Relaxed structures from a DFT study of CH3CH(CH3)OH adsorbed on Rh(111) precovered with 1.9 (MeCp) per nm²

They can include metastable forms and reference structures, such as a clean host or a free molecule. Learned potentials proposed many of the starting structures, and made any amorphous part.

A slab (C21H29ORh100), relaxed in rev-vdW-DF2 with the first 50 atoms held:
151
Lattice="13.4753 0 0 -6.7377 11.67 0 0 0 25" pbc="T T F"
Rh 0 1.556 6
Rh 2.695 1.556 6
Rh 5.39 1.556 6
Rh 8.085 1.556 6
Rh 10.78 1.556 6
Rh -1.347 3.89 6
Rh 1.348 3.89 6
Rh 4.043 3.89 6
Rh 6.738 3.89 6
Rh 9.433 3.89 6
Rh -2.695 6.224 6
Rh 0 6.224 6
Rh 2.695 6.224 6
Rh 5.39 6.224 6
Rh 8.085 6.224 6
Rh -4.043 8.558 6
Rh -1.347 8.558 6
Rh 1.348 8.558 6
Rh 4.043 8.558 6
Rh 6.738 8.558 6
Rh -5.39 10.892 6
Rh -2.695 10.892 6
Rh 0 10.892 6
Rh 2.695 10.892 6
Rh 5.39 10.892 6
Rh 1.348 0.778 8.2
Rh 4.043 0.778 8.2
Rh 6.738 0.778 8.2
Rh 9.433 0.778 8.2
Rh 12.128 0.778 8.2
Rh 0 3.112 8.2
Rh 2.695 3.112 8.2
Rh 5.39 3.112 8.2
Rh 8.085 3.112 8.2
Rh 10.78 3.112 8.2
Rh -1.347 5.446 8.2
Rh 1.348 5.446 8.2
Rh 4.043 5.446 8.2
Rh 6.738 5.446 8.2
Rh 9.433 5.446 8.2
Rh -2.695 7.78 8.2
Rh 0 7.78 8.2
Rh 2.695 7.78 8.2
Rh 5.39 7.78 8.2
Rh 8.085 7.78 8.2
Rh -4.043 10.114 8.2
Rh -1.347 10.114 8.2
Rh 1.348 10.114 8.2
Rh 4.043 10.114 8.2
Rh 6.738 10.114 8.2
Rh 9.425 2.337 10.348
Rh 0.008 0.006 10.35
Rh 5.388 0.001 10.37
Rh -1.344 2.345 10.358
Rh 1.358 2.346 10.383
Rh 4.056 2.329 10.373
Rh 6.722 2.338 10.38
Rh -2.687 4.671 10.357
Rh 0.004 4.668 10.372
Rh 2.685 4.659 10.376
Rh 5.386 4.68 10.373
Rh 8.084 4.687 10.378
Rh -1.333 7.005 10.378
Rh 1.333 6.992 10.379
Rh 4.049 6.982 10.377
Rh 6.739 6.999 10.372
Rh 9.431 6.992 10.383
Rh -2.705 9.343 10.383
Rh -0.004 9.341 10.359
Rh 2.697 9.33 10.366
Rh 5.399 9.328 10.36
Rh 8.083 9.327 10.36
Rh -4.024 11.66 10.377
Rh 1.344 11.662 10.378
Rh 4.038 11.665 10.366
Rh -0.006 1.522 12.508
Rh 2.68 1.564 12.505
Rh 8.108 1.586 12.504
Rh 10.776 1.563 12.511
Rh 4.039 3.89 12.514
Rh 6.732 3.877 12.506
Rh 9.443 3.883 12.507
Rh -2.707 6.228 12.51
Rh 2.709 6.231 12.508
Rh -1.346 8.544 12.514
Rh -4.035 8.567 12.515
Rh 1.345 8.566 12.51
Rh 4.023 8.568 12.504
Rh -5.406 10.889 12.513
Rh 5.398 10.9 12.515
Rh -1.362 3.874 12.588
Rh 6.727 8.577 12.598
Rh 0.006 10.891 12.575
Rh 2.701 10.906 12.574
Rh 5.387 1.566 12.712
Rh 1.349 3.884 12.714
Rh -0.003 6.242 12.738
Rh 5.382 6.22 12.72
Rh 8.104 6.223 12.724
Rh -2.712 10.879 12.731
C -0.909 4.113 14.63
C 6.708 8.039 14.636
C -0.42 11.165 14.623
C 6.096 0.956 14.693
C 4.682 1.211 14.747
C 0.465 3.568 14.698
C -0.763 5.581 14.707
C 6.07 5.752 14.745
C 5.565 7.098 14.706
C 7.92 7.198 14.704
H 3.09 9.681 14.687
C -1.759 10.552 14.703
C 1.398 4.66 14.751
C 7.555 5.806 14.784
C 0.632 5.933 14.794
C -2.769 11.577 14.79
O 2.797 10.589 14.945
H 4.754 11.3 15.034
H 9.887 1.508 15.13
H 6.861 1.64 15.067
H 0.671 2.562 15.068
H -1.564 6.226 15.078
H 4.589 7.392 15.095
H 8.875 7.584 15.068
H -1.912 9.533 15.069
H 0.438 10.717 15.137
H 1.907 0.45 15.19
H 4.234 2.114 15.169
H -1.724 3.613 15.165
H 8.138 3.753 15.175
H 2.404 4.591 15.172
H 5.524 4.902 15.161
H 2.172 7.385 15.238
H 6.672 8.99 15.18
H 9.434 4.947 15.415
H 0.513 8.006 15.411
H -4.46 10.399 15.436
C 8.354 4.774 15.533
C -4.06 11.417 15.547
C 1.151 7.121 15.558
C 3.868 11.224 15.703
C 10.12 0.945 16.052
H 10.898 1.492 16.606
H 8.109 4.82 16.611
H 1.18 6.888 16.64
H 4.531 9.364 16.613
H -3.889 11.61 16.623
H 9.212 0.894 16.675
C 4.203 10.371 16.915
H 5.022 10.831 17.489
H 3.326 10.27 17.573

A slab (C21H29ORh100), relaxed in rev-vdW-DF2 with the first 50 atoms held:
151
Lattice="13.4753 0 0 -6.7377 11.67 0 0 0 25" pbc="T T F"
Rh 0 1.556 6
Rh 2.695 1.556 6
Rh 5.39 1.556 6
Rh 8.085 1.556 6
Rh 10.78 1.556 6
Rh -1.347 3.89 6
Rh 1.348 3.89 6
Rh 4.043 3.89 6
Rh 6.738 3.89 6
Rh 9.433 3.89 6
Rh -2.695 6.224 6
Rh 0 6.224 6
Rh 2.695 6.224 6
Rh 5.39 6.224 6
Rh 8.085 6.224 6
Rh -4.043 8.558 6
Rh -1.347 8.558 6
Rh 1.348 8.558 6
Rh 4.043 8.558 6
Rh 6.738 8.558 6
Rh -5.39 10.892 6
Rh -2.695 10.892 6
Rh 0 10.892 6
Rh 2.695 10.892 6
Rh 5.39 10.892 6
Rh 1.348 0.778 8.2
Rh 4.043 0.778 8.2
Rh 6.738 0.778 8.2
Rh 9.433 0.778 8.2
Rh 12.128 0.778 8.2
Rh 0 3.112 8.2
Rh 2.695 3.112 8.2
Rh 5.39 3.112 8.2
Rh 8.085 3.112 8.2
Rh 10.78 3.112 8.2
Rh -1.347 5.446 8.2
Rh 1.348 5.446 8.2
Rh 4.043 5.446 8.2
Rh 6.738 5.446 8.2
Rh 9.433 5.446 8.2
Rh -2.695 7.78 8.2
Rh 0 7.78 8.2
Rh 2.695 7.78 8.2
Rh 5.39 7.78 8.2
Rh 8.085 7.78 8.2
Rh -4.043 10.114 8.2
Rh -1.347 10.114 8.2
Rh 1.348 10.114 8.2
Rh 4.043 10.114 8.2
Rh 6.738 10.114 8.2
Rh -0.005 9.341 10.348
Rh 0.016 0.001 10.371
Rh 5.379 0.017 10.383
Rh 8.085 0.01 10.375
Rh -1.346 2.341 10.368
Rh 4.052 2.326 10.369
Rh 6.736 2.336 10.373
Rh 9.427 2.334 10.36
Rh 1.353 2.353 10.379
Rh 0.003 4.666 10.378
Rh 2.691 4.655 10.381
Rh 5.403 4.659 10.375
Rh 8.077 4.671 10.374
Rh 10.782 4.661 10.365
Rh -4.036 7.014 10.381
Rh -1.337 6.994 10.363
Rh 1.337 6.989 10.363
Rh 4.039 6.991 10.352
Rh 6.743 7.011 10.361
Rh -5.386 9.335 10.376
Rh -2.706 9.331 10.375
Rh 2.694 9.339 10.367
Rh 5.4 9.333 10.36
Rh -4.053 11.667 10.368
Rh 4.042 11.668 10.372
Rh -0.005 1.543 12.505
Rh 2.699 1.561 12.51
Rh 10.779 1.564 12.522
Rh 4.031 3.895 12.507
Rh 9.457 3.9 12.509
Rh -2.701 6.234 12.501
Rh 2.722 6.243 12.507
Rh 5.382 6.244 12.519
Rh 8.08 6.213 12.501
Rh 4.041 8.545 12.514
Rh -1.335 8.561 12.51
Rh 1.343 8.569 12.514
Rh -2.688 10.896 12.507
Rh -0.007 10.858 12.502
Rh 5.37 10.902 12.498
Rh 8.087 1.549 12.59
Rh -1.358 3.88 12.633
Rh 6.721 8.553 12.619
Rh 2.703 10.899 12.572
Rh 5.385 1.543 12.74
Rh 1.351 3.88 12.739
Rh 6.744 3.91 12.686
Rh 0.001 6.249 12.685
Rh -4.041 8.535 12.732
Rh -5.394 10.906 12.697
C 7.591 1.83 14.63
C 7.239 8.876 14.65
C 5.298 2.415 14.749
C 7.476 3.3 14.674
C 6.084 3.665 14.724
C -0.827 4.224 14.655
C 1.485 4.755 14.74
C -0.672 5.695 14.688
C 0.728 6.022 14.713
C -3.911 9.334 14.746
H 2.285 9.685 14.682
C 7.436 10.341 14.694
C -4.629 10.624 14.719
C 6.208 1.297 14.755
C 0.547 3.662 14.764
C 8.592 8.272 14.758
H 8.294 3.933 15.025
H 4.588 10.199 14.96
O 2.553 10.596 14.961
H 0.154 1.56 15.08
H 5.699 4.605 15.124
H 2.496 4.695 15.15
H 8.076 6.198 15.075
H -1.456 6.361 15.053
H 1.139 6.956 15.098
H -0.21 10.839 15.052
H 6.674 11.021 15.074
H -4.193 11.542 15.113
H 8.399 1.324 15.169
H 4.292 2.374 15.173
H -1.636 3.755 15.231
H 6.416 8.421 15.218
H -2.904 9.235 15.158
H 10.912 0.936 15.375
H 1.836 2.052 15.413
H -3.68 6.568 15.366
C 5.947 0.007 15.479
C 0.786 2.369 15.488
C 8.774 6.96 15.467
H -1.855 11.406 15.45
C 3.808 10.501 15.691
C 10.848 0.221 16.214
H 3.481 8.456 16.332
H 6.257 0.112 16.537
H 8.551 7.091 16.543
H 0.529 2.49 16.558
H 11.809 0.229 16.751
C 3.694 9.443 16.775
H 10.06 0.555 16.909
H 4.639 9.364 17.334
H 2.889 9.695 17.483

A slab (C21H29ORh100), relaxed in rev-vdW-DF2 with the first 50 atoms held:
151
Lattice="13.4753 0 0 -6.7377 11.67 0 0 0 25" pbc="T T F"
Rh 0 1.556 6
Rh 2.695 1.556 6
Rh 5.39 1.556 6
Rh 8.085 1.556 6
Rh 10.78 1.556 6
Rh -1.347 3.89 6
Rh 1.348 3.89 6
Rh 4.043 3.89 6
Rh 6.738 3.89 6
Rh 9.433 3.89 6
Rh -2.695 6.224 6
Rh 0 6.224 6
Rh 2.695 6.224 6
Rh 5.39 6.224 6
Rh 8.085 6.224 6
Rh -4.043 8.558 6
Rh -1.347 8.558 6
Rh 1.348 8.558 6
Rh 4.043 8.558 6
Rh 6.738 8.558 6
Rh -5.39 10.892 6
Rh -2.695 10.892 6
Rh 0 10.892 6
Rh 2.695 10.892 6
Rh 5.39 10.892 6
Rh 1.348 0.778 8.2
Rh 4.043 0.778 8.2
Rh 6.738 0.778 8.2
Rh 9.433 0.778 8.2
Rh 12.128 0.778 8.2
Rh 0 3.112 8.2
Rh 2.695 3.112 8.2
Rh 5.39 3.112 8.2
Rh 8.085 3.112 8.2
Rh 10.78 3.112 8.2
Rh -1.347 5.446 8.2
Rh 1.348 5.446 8.2
Rh 4.043 5.446 8.2
Rh 6.738 5.446 8.2
Rh 9.433 5.446 8.2
Rh -2.695 7.78 8.2
Rh 0 7.78 8.2
Rh 2.695 7.78 8.2
Rh 5.39 7.78 8.2
Rh 8.085 7.78 8.2
Rh -4.043 10.114 8.2
Rh -1.347 10.114 8.2
Rh 1.348 10.114 8.2
Rh 4.043 10.114 8.2
Rh 6.738 10.114 8.2
Rh 0.006 0.003 10.366
Rh 1.344 2.34 10.362
Rh 4.045 2.325 10.355
Rh 6.745 2.326 10.362
Rh 9.428 2.326 10.361
Rh 12.121 2.34 10.375
Rh -2.68 4.661 10.376
Rh -0.001 4.669 10.376
Rh 2.682 4.666 10.364
Rh 5.391 4.669 10.357
Rh 8.092 4.675 10.359
Rh -4.033 7.01 10.38
Rh -1.336 6.999 10.37
Rh 1.326 7.003 10.387
Rh 4.035 7.005 10.351
Rh 6.742 7.018 10.365
Rh -5.388 9.335 10.377
Rh -2.709 9.323 10.381
Rh -0.003 9.347 10.37
Rh 2.693 9.348 10.376
Rh 5.401 9.333 10.363
Rh -4.05 11.664 10.37
Rh -1.342 11.656 10.373
Rh 1.35 11.667 10.375
Rh 4.034 11.658 10.382
Rh 0.006 1.532 12.509
Rh 2.695 1.565 12.524
Rh 5.362 1.577 12.507
Rh 10.788 1.567 12.502
Rh 4.044 3.884 12.52
Rh 6.735 3.895 12.529
Rh 9.415 3.888 12.519
Rh -2.705 6.231 12.507
Rh 2.722 6.237 12.511
Rh 5.376 6.215 12.514
Rh 8.082 6.193 12.507
Rh 1.347 8.55 12.51
Rh 4.042 8.547 12.51
Rh -1.349 8.553 12.511
Rh -2.689 10.904 12.506
Rh 5.377 10.893 12.502
Rh 8.082 1.575 12.608
Rh 1.37 3.894 12.605
Rh -5.388 10.907 12.632
Rh -1.356 3.874 12.687
Rh 0.011 6.235 12.745
Rh 6.715 8.547 12.671
Rh -4.034 8.561 12.736
Rh -0.015 10.891 12.69
Rh 2.71 10.903 12.737
C 8.061 0.992 14.642
C 0.869 4.188 14.643
C 6.878 0.108 14.682
C -0.459 3.543 14.677
C -1.477 4.558 14.725
C 7.262 8.024 14.71
C 8.737 8.003 14.737
C 6.85 9.401 14.683
C -5.43 10.27 14.653
C 0.581 10.409 14.722
C 9.249 0.107 14.76
H 4.729 5.302 14.778
C 0.627 5.651 14.767
C -0.797 5.868 14.753
C -4.257 9.361 14.765
C 2.058 10.411 14.754
H 6.494 3.96 14.903
H 5.909 0.454 15.044
H -0.592 2.517 15.027
H 5.88 9.746 15.043
H 10.808 1.569 15.071
H -2.483 4.414 15.126
H 2.62 6.468 15.08
H 6.646 7.201 15.083
H 9.296 7.157 15.146
H -0.008 9.583 15.122
H -2.644 10.762 15.103
H 8.052 1.937 15.201
H 1.702 3.74 15.201
H -1.273 6.757 15.174
H 2.633 9.582 15.173
H -5.426 11.207 15.226
H -2.215 9.057 15.41
H 4.58 11.559 15.383
C 10.479 0.593 15.471
H 4.389 2.84 15.514
C 1.599 6.533 15.497
H 1.287 7.586 15.468
C -3.021 9.8 15.495
O 5.218 5.437 15.628
C 5.995 4.254 15.866
C 5.099 3.107 16.316
H 10.249 0.735 16.544
H 7.72 5.408 16.487
H 5.693 2.213 16.561
H 1.663 6.213 16.555
H -3.255 9.945 16.567
C 7.07 4.611 16.877
H 7.694 3.734 17.105
H 4.529 3.405 17.21
H 6.611 4.964 17.814

A slab (C21H29ORh100), relaxed in rev-vdW-DF2 with the first 50 atoms held:
151
Lattice="13.4753 0 0 -6.7377 11.67 0 0 0 25" pbc="T T F"
Rh 0 1.556 6
Rh 2.695 1.556 6
Rh 5.39 1.556 6
Rh 8.085 1.556 6
Rh 10.78 1.556 6
Rh -1.347 3.89 6
Rh 1.348 3.89 6
Rh 4.043 3.89 6
Rh 6.738 3.89 6
Rh 9.433 3.89 6
Rh -2.695 6.224 6
Rh 0 6.224 6
Rh 2.695 6.224 6
Rh 5.39 6.224 6
Rh 8.085 6.224 6
Rh -4.043 8.558 6
Rh -1.347 8.558 6
Rh 1.348 8.558 6
Rh 4.043 8.558 6
Rh 6.738 8.558 6
Rh -5.39 10.892 6
Rh -2.695 10.892 6
Rh 0 10.892 6
Rh 2.695 10.892 6
Rh 5.39 10.892 6
Rh 1.348 0.778 8.2
Rh 4.043 0.778 8.2
Rh 6.738 0.778 8.2
Rh 9.433 0.778 8.2
Rh 12.128 0.778 8.2
Rh 0 3.112 8.2
Rh 2.695 3.112 8.2
Rh 5.39 3.112 8.2
Rh 8.085 3.112 8.2
Rh 10.78 3.112 8.2
Rh -1.347 5.446 8.2
Rh 1.348 5.446 8.2
Rh 4.043 5.446 8.2
Rh 6.738 5.446 8.2
Rh 9.433 5.446 8.2
Rh -2.695 7.78 8.2
Rh 0 7.78 8.2
Rh 2.695 7.78 8.2
Rh 5.39 7.78 8.2
Rh 8.085 7.78 8.2
Rh -4.043 10.114 8.2
Rh -1.347 10.114 8.2
Rh 1.348 10.114 8.2
Rh 4.043 10.114 8.2
Rh 6.738 10.114 8.2
Rh 9.426 2.337 10.348
Rh 0.008 0.006 10.35
Rh 5.389 0.001 10.37
Rh -1.344 2.345 10.359
Rh 1.358 2.346 10.383
Rh 4.056 2.329 10.373
Rh 6.722 2.338 10.38
Rh -2.687 4.671 10.357
Rh 0.004 4.668 10.372
Rh 2.685 4.659 10.376
Rh 5.387 4.68 10.373
Rh 8.084 4.687 10.378
Rh -1.333 7.005 10.378
Rh 1.333 6.993 10.379
Rh 4.049 6.982 10.377
Rh 6.739 6.999 10.372
Rh 9.431 6.992 10.383
Rh -2.705 9.343 10.383
Rh -0.004 9.341 10.359
Rh 2.697 9.33 10.366
Rh 5.399 9.328 10.36
Rh 8.083 9.327 10.36
Rh -4.024 11.66 10.377
Rh 1.344 11.662 10.378
Rh 4.039 11.665 10.365
Rh -0.005 1.523 12.508
Rh 2.68 1.564 12.506
Rh 8.109 1.586 12.504
Rh 10.776 1.564 12.512
Rh 4.039 3.889 12.514
Rh 6.732 3.876 12.506
Rh 9.443 3.883 12.507
Rh -2.706 6.229 12.51
Rh 2.709 6.231 12.508
Rh -1.346 8.544 12.514
Rh -4.035 8.567 12.515
Rh 1.345 8.567 12.51
Rh 4.023 8.568 12.503
Rh -5.406 10.888 12.514
Rh 5.398 10.9 12.515
Rh -1.361 3.875 12.589
Rh 6.727 8.577 12.598
Rh 0.007 10.89 12.575
Rh 2.703 10.906 12.575
Rh 5.387 1.566 12.712
Rh 1.349 3.884 12.715
Rh -0.002 6.242 12.738
Rh 5.382 6.219 12.719
Rh 8.105 6.223 12.724
Rh -2.712 10.879 12.732
C -0.909 4.119 14.63
C 6.707 8.037 14.636
C -0.419 11.165 14.624
C 6.098 0.956 14.693
C 4.684 1.212 14.747
C 0.464 3.569 14.698
C -0.759 5.586 14.707
C 6.072 5.749 14.744
C 5.565 7.095 14.705
C 7.919 7.197 14.704
H 3.047 9.667 14.685
C -1.758 10.554 14.704
C 1.4 4.659 14.751
C 7.556 5.805 14.783
C 0.637 5.935 14.793
C -2.767 11.579 14.79
O 2.803 10.59 14.947
H 4.798 11.192 15.006
H 10.035 1.487 15.102
H 6.864 1.64 15.066
H 0.668 2.563 15.068
H -1.558 6.233 15.078
H 4.588 7.387 15.094
H 8.874 7.584 15.069
H -1.912 9.535 15.071
H 0.438 10.718 15.139
H 1.909 0.454 15.189
H 4.237 2.116 15.169
H -1.724 3.621 15.167
H 8.145 3.753 15.172
H 2.406 4.588 15.172
H 5.527 4.899 15.16
H 2.183 7.379 15.239
H 6.67 8.987 15.181
H 9.437 4.95 15.416
H 0.527 8.008 15.405
H -4.46 10.403 15.436
C 8.357 4.774 15.532
C -4.058 11.421 15.547
C 1.159 7.121 15.557
C 3.915 11.171 15.686
C 10.251 0.921 16.027
H 11.068 1.429 16.562
H 8.111 4.817 16.61
H 1.184 6.891 16.64
H 4.483 9.286 16.611
H -3.888 11.614 16.623
H 9.351 0.929 16.663
C 4.217 10.314 16.904
H 5.068 10.733 17.463
H 3.345 10.272 17.574
